First-principles data

Calculations on Fe2IrTcO8 in P-1 with DFT-r2SCAN yield a site magnetic moment (max.) of 3.74 μB, a magnetization of 0.00 T and an unsigned degree of spin polarisation at E_F of 91 %.
With r2SCAN+U, we obtain for lithium manganese silicate in P1 a site magnetic moment (max.) of 4.05 μB and an E(lowest non-FM order) − E(FM) of -34 meV per magnetic atom.